Computed values

[r2SCAN] Bi2Te2Se (P21/m): V/N = 34 Å^3/atom
[r2SCAN] hexagonal CsSnBi (P63mc): V/N = 44 Å^3/atom
[r2SCAN] CsKLiAlH6 (F-43m): V/N = 14 Å^3/atom
[r2SCAN] Ta2TiW3Mo10 (Pmmm): V/N = 16 Å^3/atom
[PBEsol] Y3Se2 (R-3c): V/N = 26 Å^3/atom
[r2SCAN] orthorhombic W2Co3 (Fdd2): V/N = 12 Å^3/atom
[MACE-MPA-0 (machine-learned potential)] α-osmium tetraphosphide: V/N = 15 Å^3/atom
[r²SCAN0] monoclinic RbNaPb2Sb2 (Cm): V/N = 36 Å^3/atom
[PBEsol] rhombohedral Sc5AgSe6S2 (R3m): V/N = 24 Å^3/atom
[r2SCAN] orthorhombic YPtAl (Pnma): V/N = 20 Å^3/atom
[MACE-MPA-0 (machine-learned potential)] orthorhombic Ca2SnTe3 (Immm): V/N = 33 Å^3/atom
[EAM (force field)] monoclinic Fe2Co5Ni5 (C2/m): V/N = 11 Å^3/atom
[HSE06] rhombohedral RbInSbH (R3m): V/N = 31 Å^3/atom
[PBEsol] tetragonal IrPt4Ni5 (P4/mmm): V/N = 13 Å^3/atom
[PET-MAD-S 1.6 (machine-learned potential)] monoclinic TiBi4 (C2/c): V/N = 29 Å^3/atom
[r2SCAN] Hf5ZrFe8In2 (C2/m): V/N = 15 Å^3/atom